Simulation summary

When an N atom (in a molecule with no bond to the surface; bonded to 2 C and Hf; one of 4 alike) of intact adsorbed Hf(NEt2)4 on TMS-functionalized α-cristobalite SiO<sub>2</sub>(101) with 2.4 O-TMS and 2.4 OH per nm² (surface coverage 0.61 nm⁻²) is calculated with r2SCAN+rVV10 (remark: one of several forms of this termination), the d(N–C) is 1.46 angstrom, the d(N–Hf) is 2.04 angstrom and the z − z(top heavy atom of the adsorbate-free surface) is 1.2 angstrom.